Simulation summary

| crystal | symmetry | system | theory | result |
|---|---|---|---|---|
| Ni2GaS3 | Cc | neutral S vacancy (site 3 of 3), 36-atom cell | rMS-RPBEl | density of states within about 0.4 eV of the Fermi level 0.816 states/eV per atom |
| Mg2Si(1 0 0) surface | P4/nmm | 10.3 Å thick | r2SCAN meta-GGA | surface energy 0.86 J/m2 |
| MnAl12 | Im-3 | Au-for-Al substitution (Au_Al), Au doping level: 8.33% | LAK | density of states within about 0.4 eV of the Fermi level 0.400 states/eV per atom |
| Ti2Ni3(0 0 1) surface | Cmcm | 8.5 Å thick | BEEF-vdW | density of states within about 0.2 eV of the Fermi level 0.862 states/eV per atom |